Computed values

Calculations on ordered Sn0.5Ge0.5N in I-42d, No. 122 with PET-MAD-S 1.6 (machine-learned potential) yield an enthalpy of formation of 0.31 eV/atom. Calculations on GeSnPCl in R3m, No. 160 with PET-OMat-S (machine-learned potential) (remark: doubtful: it relaxed to a cell whose proportions differ from the given one's by over 8%) yield an enthalpy of formation of -0.32 eV/atom. With LDA, we obtain for Sc2In3GaN6 in Cm (remark: doubtful: it includes the strain energy of another functional's geometry) an enthalpy of formation of -0.80 eV/atom. With PBEsol, we obtain for HgIn2S4 in P-42m (remark: doubtful: it includes the strain energy of another functional's geometry) an enthalpy of formation of -0.48 eV/atom. With PBE, we obtain for FePd in Pm-3m, No. 221 (remark: not the ground state; doubtful: it includes the strain energy of another functional's geometry) an enthalpy of formation of 0.08 eV/atom. Calculations on Cd2Bi in P6/mmm, No. 191 with PBEsol (remark: doubtful: it includes the strain energy of another functional's geometry) yield an enthalpy of formation of 0.15 eV/atom. Calculations on ScSr2TaO6 in Pmm2, No. 25 with PBEsol yield an enthalpy of formation of -3.24 eV/atom. Calculations on TiMoCo in Amm2, No. 38 with PBE yield an enthalpy of formation of -0.11 eV/atom. Calculations on Ta6AlSiC4 in P-6m2, No. 187 with r2SCAN yield an enthalpy of formation of -0.63 eV/atom. With PBE, we obtain for CsKPb2Cl6 in P4/mmm, No. 123 (remark: doubtful: it includes the strain energy of another functional's geometry) an enthalpy of formation of -1.52 eV/atom. Calculations on fluorite-type PtGa2 with WC yield an enthalpy of formation of -0.58 eV/atom. Calculations on CsSnClI2 in Pmmm with PBE yield an enthalpy of formation of -1.17 eV/atom. With MACE-MPA-0 (machine-learned potential), we obtain for L11 NiCu an enthalpy of formation of 0.02 eV/atom. With PBE+D3(BJ), we obtain for Hg4GaVO8 in F222, No. 22 an enthalpy of formation of -1.09 eV/atom. With PBE, we obtain for WV3Se6Te2 in P3m1, No. 156 (remark: doubtful: it includes the strain energy of another functional's geometry) an enthalpy of formation of -0.55 eV/atom. With PBE, we obtain for Pt3Cd3SnSb in Pm an enthalpy of formation of -0.28 eV/atom. With AM05, we obtain for CsCl-type MgAu an enthalpy of formation of -0.59 eV/atom. Calculations on W4N3 in I4/mmm, No. 139 with MACE-MPA-0 (machine-learned potential) yield an enthalpy of formation of -0.07 eV/atom. With LDA, we obtain for ScInAlN3 in P3m1, No. 156 (remark: doubtful: it includes the strain energy of another functional's geometry) an enthalpy of formation of -1.22 eV/atom. With r2SCAN+rVV10, we obtain for ordered Nb0.5Ta0.5O2 in Pmn21, No. 31 (remark: doubtful: it includes the strain energy of another functional's geometry) an enthalpy of formation of -2.87 eV/atom. Calculations on TiSnS4 in P-3m1, No. 164 with PBE (remark: doubtful: it includes the strain energy of another functional's geometry) yield an enthalpy of formation of -0.79 eV/atom. With LDA, we obtain for W2IrCo5 in Amm2, No. 38 (remark: doubtful) an enthalpy of formation of -0.22 eV/atom. With PBE, we obtain for CuZn2ScSe4 in I-42m, No. 121 an enthalpy of formation of -0.83 eV/atom. Calculations on ordered In0.5Al1.5O3 in Cm, No. 8 with MACE-MPA-0 (machine-learned potential) yield an enthalpy of formation of -2.74 eV/atom.